* orthorhombic KPS3 (space group Immm, No. 71): DFT-r2SCAN magnetization M 0.00 μB/atom
* CsCl-type KBr: DFT-r2SCAN ion-clamped dielectric constant (r²SCAN) 2.77 [experiment: KBr (rock-salt, Fm-3m): electronic permittivity = 2.33 (square of optical refractive index)]
* rhombohedral Hf6Rh3Au4Sn7 (space group R3, No. 146): DFT-r2SCAN atomic volume 22.5 Å^3/atom
* Na2AuAs (space group Cmcm): DFT-r2SCAN theoretical density 5.88 g cm⁻³, energy above the lowest-energy combination of other phases -91 meV/atom, cohesive energy (E_coh) 2.70 eV per atom
* trigonal Cr2CF2 (space group P-3m1, No. 164): r²SCAN+rVV10 theoretical density 4.85 g cm⁻³, energy above the lowest-energy combination of other phases 58 meV/atom, cohesive energy (E_coh) 5.03 eV per atom
* rhombohedral BeCrF6 (space group R-3, No. 148): r²SCAN+U magnetization M 0.25 μB/atom
* trigonal FeCoSi (space group P-3m1, No. 164): r²SCAN+rVV10 atomic volume 10.6 Å^3/atom
* hexagonal LiFe2Be3 (space group P63/mmc, No. 194): DFT-PBE E_form -0.01 eV per atom
* rhombohedral KMnPO4 (space group R-3, No. 148): r²SCAN+U E_form -2.48 eV per atom
* orthorhombic ThNi (space group Pnma, No. 62): DFT-PBE E_form -0.44 eV per atom
* Rh4Bi3Sb (space group Pm): DFT-r2SCAN theoretical density 12.00 g cm⁻³, energy above the lowest-energy combination of other phases 18 meV/atom, cohesive energy (E_coh) 4.16 eV per atom, DOS(EF) 0.44 per eV per atom
* LiV2O4 spinel: DFT-r2SCAN largest atomic magnetic moment 1.17 μ_B, magnetization 0.51 T, abs(P(EF)) 99 %, min(E_non-FM) − EFM 11 meV per magnetic atom
* hexagonal ThCo3Cu2 (space group P6/mmm, No. 191), double counting: fixed, kelvin: 600: PBEsol+DMFT at 600 K with a fixed double counting, paramagnetic DMFT gap in the paramagnetic phase 0.0 eV, effective mass enhancement from dynamical mean-field theory 2.2, DMFT electronic specific heat coefficient per formula unit 65.2 mJ/(mol K²), largest persistent on-site moment along one axis in the paramagnetic DMFT solution 0.6 μ_B, maximum root-mean-square z component of the instantaneous local moment in DMFT 1.55 μ_B
* BaAg2PbS4 (space group I222): DFT-r2SCAN atomic volume 26.0 Å^3/atom
* trigonal La3Mg2NbO9 (space group P-3m1, No. 164): DFT-HSE06 calculated bandgap 4.42 eV
* rhombohedral BiAlO3 (space group R3c): HSE06+D3 calculated bandgap 4.10 eV